Computed values

Formula  Symmetry  Case  Method  BEEF-vdW-computed energy of adsorption for CO [eV]
Ti2P3  P63/mmc  (0001) surface, slab: large  BEEF-vdW, on RPBE's structures  -0.22
Nb3P2N2  P-6m2  (0001)-oriented surface, slab: large  BEEF-vdW, on RPBE's structures  -1.15